First-principles data

With r2SCAN+rVV10, we obtain for HfSnPt$_{2}$Se$_{8}$ (space group P2/m) ((001) in-plane biaxial strain of +1.5%, no out-of-plane cell relaxation) an average nearest-neighbor distance ⟨d$_{NN}$⟩ of 2.571 Å, a minimum first-shell coordination distance d$_{min}$ of Sn of 2.672 Å and a maximum first-shell Sn–neighbour separation r$_{max}$ of 2.717 Å.